Calculated properties

| Crystal | Symmetry | Case | Method | Remark | Ballistic-limit G/W (chemical potential shift Δμ = -0.2 eV) [G₀/nm] | Ballistic-limit G/W (chemical potential shift Δμ = -0.1 eV) [G₀/nm] | Ballistic-limit G/W (chemical potential shift Δμ = +0.1 eV) [G₀/nm] | Ballistic-limit G/W (chemical potential shift Δμ = +0.2 eV) [G₀/nm] |
|---|---|---|---|---|---|---|---|---|
| cubic IrAl | Pm-3m | isolated 3.14 nm thick (100) slab, 21 atomic layers thick, Al-terminated top and bottom, current in the [011] direction at 300 K | PBEsol on rescaled r2SCAN geometries | not checked against measurements | 12.6 | 13.8 | 17.2 | 20.9 |